DFT results

InP(110) surface carrying 12.2 adsorbed hydrogen atoms per nm², with no adsorbates beforehand, 1.47 nm² supercell by HSE06//r2SCAN+rVV10 (remark: a rebuilt layer, which a real surface needn't reach; r2SCAN+rVV10 missed its lab check on level shifts) => surface-modification-induced change in vacuum level relative to the electrostatic potential at the slab center -0.46 eV
initially bare Si0.5Ge0.5(100), with buckled dimers (p(2×2)), after adsorbing 8.2 F per nm², 1.23 nm² supercell by HSE06//r2SCAN+rVV10 (remark: a rebuilt layer, which a real surface needn't reach; one random arrangement of the alloy; r2SCAN+rVV10 missed its lab check on level shifts) => surface-modification-induced change in vacuum level relative to the electrostatic potential at the slab center 0.98 eV
H-adsorbed Si(100) (θ = 5.1 H/nm², clean starting surface: p(2×2), buckled dimers), 1.18 nm² supercell by r2SCAN+rVV10 (remark: this method missed its lab check on level shifts) => surface-modification-induced change in vacuum level relative to the electrostatic potential at the slab center -0.31 eV
hydroxyl-terminated bixbyite In$_{2}$O$_{3}$(111) (3.4 bridging OH nm⁻²) with an additional 0.6 HF nm⁻² adsorbed, 1.78 nm² supercell by HSE06//r2SCAN+rVV10 => surface-modification-induced change in vacuum level relative to the electrostatic potential at the slab center 0.40 eV
rearranged form of fluorinated rutile TiO2(110), with terminal F and bridging F, after replacing 5.2 O per nm² by 2 F each, 1.15 nm² supercell by r2SCAN+rVV10 (remark: a rebuilt layer, which a real surface needn't reach; sensitive to the slab's thickness) => surface-modification-induced change in vacuum level relative to the electrostatic potential at the slab center 0.41 eV
a rearranged form of amorphous InGaZnO4 with OH, after replacing 6.9 OH per nm² by Cl, 1.16 nm² cell by HSE06//r2SCAN+rVV10 (remark: a rebuilt layer, which a real surface needn't reach; one patch of a glass that a learned potential made) => surface-modification-induced change in vacuum level relative to the electrostatic potential at the slab center 1.64 eV
AlN(10$\bar{1}$0), bare before modification, with each of 4.3 N per nm² replaced by 3 F, 0.93 nm² supercell by rev-vdW-DF2//r2SCAN+rVV10 (remark: a rebuilt layer, which a real surface needn't reach) => surface-modification-induced change in vacuum level relative to the electrostatic potential at the slab center 2.04 eV
β-Si3N4(0001) with 6.0 OH and 6.0 NH per nm², after replacing 6.0 OH per nm² by Cl, 1.50 nm² cell by r2SCAN+rVV10 (remark: the starting surface has a lower form) => surface-modification-induced change in vacuum level relative to the electrostatic potential at the slab center -0.11 eV
NiO(100), bare before modification, with each of 0.7 O per nm² replaced by 2 Cl, 1.38 nm² supercell by RPBE//r2SCAN+rVV10 => surface-modification-induced change in vacuum level relative to the electrostatic potential at the slab center 0.70 eV
restructured amorphous Ta$_{2}$O$_{5}$ surface bearing OH groups following uptake of 3.1 HF per nm², 1.27 nm² supercell by HSE06//r2SCAN+rVV10 (remark: one patch of a glass that a learned potential made) => surface-modification-induced change in vacuum level relative to the electrostatic potential at the slab center 0.43 eV
initially clean (010) facet of α-phase MoO$_{3}$ with HF adsorbed to a surface density of 10.8 × 10¹⁴ molecules/cm², 1.29 nm² supercell by HSE06//r2SCAN+rVV10 (remark: a rebuilt layer, which a real surface needn't reach; the slab may be too thin) => surface-modification-induced change in vacuum level relative to the electrostatic potential at the slab center -0.56 eV
4H-SiC(0001), with one H on each top Si atom, after adsorbing 2.0 H per nm², 0.98 nm² supercell by rev-vdW-DF2//r2SCAN+rVV10 (remark: a rebuilt layer, which a real surface needn't reach; on the hexagonally stacked one of this polytype's two terraces; r2SCAN+rVV10 missed its lab check on level shifts) => surface-modification-induced change in vacuum level relative to the electrostatic potential at the slab center -0.07 eV
rearranged model of amorphous Al$_{2}$O$_{3}$ with OH termination in which fluorine replaces 0.9 OH groups per square nanometer, 1.11 nm² supercell by rev-vdW-DF2//r2SCAN+rVV10 (remark: one patch of a glass that a learned potential made) => surface-modification-induced change in vacuum level relative to the electrostatic potential at the slab center 0.17 eV
initially clean GaN(10$\bar{1}$0) with 4.1 adsorbed HF molecules per nm², 0.99 nm² supercell by rev-vdW-DF2//r2SCAN+rVV10 => surface-modification-induced change in vacuum level relative to the electrostatic potential at the slab center 1.33 eV
hydroxylated monoclinic HfO$_{2}$(001), with 7.6 bridging OH per nm², after replacing 7.6 OH per nm² by Br, 1.05 nm² supercell by HSE06//r2SCAN+rVV10 => surface-modification-induced change in vacuum level relative to the electrostatic potential at the slab center 1.24 eV
hydroxylated monoclinic ZrO2(-111), with 4.5 bridging OH per nm², after replacing 1.5 OH per nm² by Cl, 1.33 nm² cell by r2SCAN+rVV10 => surface-modification-induced change in vacuum level relative to the electrostatic potential at the slab center 0.57 eV